Computed values

transition-state theory on rev-vdW-DF2//r²SCAN+rVV10 gives dicarbonyl(cyclopentadienyl)cobalt adsorbed on a full inhibitor layer of acetic acid (bound by AcOH + OH* → C2H3O2* + H2O; 3.4 per nm²) on amorphous SiO₂ surface bearing 4.1 OH groups per nm² (1.45 nm² periodic slab model) (remark: not checked against measurements; one patch of a glass that a learned potential made; the slab has a lower form; with estimated vibrations) a kB T² d ln k_des/dT for molecular desorption at 250 °C of 0.44 eV, a log10[k_des,mol (s⁻¹)] at 150 °C of 11.9 and a log10[k_des,mol (s⁻¹)] at 250 °C of 12.9.

transition-state theory on rev-vdW-DF2//r²SCAN+rVV10 predicts that tricarbonyl(trimethylenemethane)ruthenium adsorbed on a full inhibitor layer of iodoethane (bound by EtI → C2H5* + I*; 1.7 per nm²) on bare TiN(100) (1.78 nm² cell) (remark: not checked against measurements; its electronic state is in doubt; with estimated vibrations) has a kB T² d ln k_des/dT for molecular desorption at 250 °C of 1.08 eV, a log10[k_des,mol (s⁻¹)] at 150 °C of 6.5, a log10[k_des,mol (s⁻¹)] at 250 °C of 8.9 and a log10[k_des,mol (s⁻¹)] at 350 °C of 10.6.

transition-state theory on r²SCAN+rVV10 predicts that bis(cyclopentadienyl)dimethylhafnium adsorbed on a full inhibitor layer of (dimethylamino)trimethylsilane (bound by SiMe3(NMe2) → SiC5H14N* + ½ H2; 1.9 per nm²), less one molecule per cell, on bare Ru(0001) (1.57 nm² cell) (remark: not checked against measurements; the inhibitors move aside, over an unknown barrier; with estimated vibrations) has a kB T² d ln k_des/dT for molecular desorption at 250 °C of 1.87 eV, a log10 of the prefactor of molecular desorption in s⁻¹ at 250 °C of 20.3, a log10[k_des,mol (s⁻¹)] at 150 °C of -1.9, a log10[k_des,mol (s⁻¹)] at 250 °C of 2.4 and a log10[k_des,mol (s⁻¹)] at 350 °C of 5.2.

transition-state theory on r²SCAN+rVV10 predicts that tricarbonyl(1,3-cyclohexadiene)ruthenium adsorbed on a full inhibitor layer of pyridine (bound by pyridine → C5H4N* + ½ H2; 4.7 per nm²), less one molecule per cell, on bare Cu(111) slab (1.48 nm² periodic slab model) (remark: not checked against measurements; with estimated vibrations) has a kB T² d ln k_des/dT for molecular desorption at 250 °C of 0.56 eV, a log10 of the prefactor of molecular desorption in s⁻¹ at 250 °C of 18.1, a log10[k_des,mol (s⁻¹)] at 150 °C of 11.4 and a log10[k_des,mol (s⁻¹)] at 250 °C of 12.7.

transition-state theory on rev-vdW-DF2//r²SCAN+rVV10 gives (cyclopentadienyl)tris(dimethylamido)hafnium adsorbed on bare WC(0001) with W termination (0.88 nm² periodic slab model) (remark: not checked against measurements) a kB T² d ln k_des/dT for molecular desorption at 250 °C of 3.17 eV, a log10[k_des,mol (s⁻¹)] at 150 °C of -13.5, a log10[k_des,mol (s⁻¹)] at 250 °C of -6.2, a log10[k_des,mol (s⁻¹)] at 350 °C of -1.3 and a log10[k_des,mol (s⁻¹)] at 450 °C of 2.2.

transition-state theory on rev-vdW-DF2//r²SCAN+rVV10 gives trimethylindium adsorbed on a full inhibitor layer of aniline (bound by aniline + OH* → C6H6N* + H2O; 4.5 per nm²), less one molecule per cell, on amorphous Al₂O₃ surface bearing 7.2 OH groups per nm² (1.11 nm² periodic slab model) (remark: not checked against measurements; one patch of a glass that a learned potential made; the slab has a lower form; with estimated vibrations) a kB T² d ln k_des/dT for molecular desorption at 250 °C of 0.92 eV, a log10[k_des,mol (s⁻¹)] at 150 °C of 9.5, a log10[k_des,mol (s⁻¹)] at 250 °C of 11.6 and a log10[k_des,mol (s⁻¹)] at 350 °C of 13.0.

transition-state theory on optB88-vdW//r²SCAN+rVV10 gives MoCl5 adsorbed on a full inhibitor layer of FC6H4NH2 (bound by FC6H4NH2 → C6H5NF* + ½ H2; 2.7 per nm²) on bare W(110) (1.48 nm² cell) (remark: not checked against measurements; each molecule is taken to wait as the bound ion; it binds more strongly between the inhibitors; the adsorbed precursor is ionized, so this holds only at about one per cell; with estimated vibrations) a kB T² d ln k_des/dT for molecular desorption at 400 °C of 1.52 eV, a log10[k_des,mol (s⁻¹)] at 250 °C of 2.2, a log10[k_des,mol (s⁻¹)] at 400 °C of 5.5 and a log10[k_des,mol (s⁻¹)] at 550 °C of 7.5.

transition-state theory on optB88-vdW//r²SCAN+rVV10 predicts that H2 adsorbed on amorphous WO3 with 4.1 OH per nm² (a model of tungsten's native oxide), carrying the product of O-H* + Ru(dmbd)(CO)3 → O-Ru(CO)3(dmbd·H)* (1.46 nm² periodic slab model) (remark: not checked against measurements; one patch of a glass that a learned potential made) has a kB T² d ln k_des/dT for molecular desorption at 250 °C of 0.06 eV, a log10[k_des,mol (s⁻¹)] at 150 °C of 12.4, a log10[k_des,mol (s⁻¹)] at 250 °C of 12.5, a log10[k_des,mol (s⁻¹)] at 350 °C of 12.6 and a log10[k_des,mol (s⁻¹)] at 450 °C of 12.7.

transition-state theory on optB88-vdW//r²SCAN+rVV10 predicts that tetrakis(dimethylamido)hafnium adsorbed on a full inhibitor layer of (dimethylamino)trimethylsilane (bound by SiMe3(NMe2) → SiC5H14N* + ½ H2; 1.9 per nm²), less one molecule per cell, on bare cubic TaN(100), distorted (1.54 nm² periodic slab model) (remark: not checked against measurements; its electronic state is in doubt; the ideal slab's distortion is peculiar to this cell; with estimated vibrations) has a kB T² d ln k_des/dT for molecular desorption at 250 °C of 1.46 eV, a log10[k_des,mol (s⁻¹)] at 150 °C of 8.2 and a log10[k_des,mol (s⁻¹)] at 250 °C of 11.6.

transition-state theory on r²SCAN+rVV10 predicts that MoO2Cl2 adsorbed on a full inhibitor layer of iodoethane (bound by EtI → C2H5* + I*; 2.6 per nm²), less one molecule per cell, on bare Mo(110) slab (1.54 nm² periodic slab model) (remark: not checked against measurements; with estimated vibrations) has a kB T² d ln k_des/dT for molecular desorption at 400 °C of 3.63 eV, a log10 of the prefactor of molecular desorption in s⁻¹ at 400 °C of 18.2, a log10[k_des,mol (s⁻¹)] at 250 °C of -16.9, a log10[k_des,mol (s⁻¹)] at 400 °C of -9.0 and a log10[k_des,mol (s⁻¹)] at 550 °C of -4.1.

transition-state theory on ωB97M-V//r²SCAN+rVV10 gives tricarbonyl(2,3-dimethylbutadiene)ruthenium adsorbed on amorphous HfO₂ surface with 6.7 F atoms per nm² (1.19 nm² periodic slab model) (remark: not checked against measurements; one patch of a glass that a learned potential made; the slab has a lower form) a kB T² d ln k_des/dT for molecular desorption at 250 °C of 1.07 eV, a log10[k_des,mol (s⁻¹)] at 150 °C of 6.1, a log10[k_des,mol (s⁻¹)] at 250 °C of 8.6, a log10[k_des,mol (s⁻¹)] at 350 °C of 10.2 and a log10[k_des,mol (s⁻¹)] at 450 °C of 11.4.

transition-state theory on optB88-vdW//r²SCAN+rVV10 gives tricarbonyl(cycloheptatriene)molybdenum adsorbed on wurtzite CoO(0001) with 5.7 bridging OH per nm² (a model of cobalt's native oxide) (1.40 nm² cell) (remark: not checked against measurements; includes a rearrangement of the surface; the adsorbed molecule has a nearly broken bond; this method nearly closes the oxide's gap) a kB T² d ln k_des/dT for molecular desorption at 250 °C of 1.35 eV, a log10[k_des,mol (s⁻¹)] at 150 °C of 1.5, a log10[k_des,mol (s⁻¹)] at 250 °C of 4.6, a log10[k_des,mol (s⁻¹)] at 350 °C of 6.7 and a log10[k_des,mol (s⁻¹)] at 450 °C of 8.2.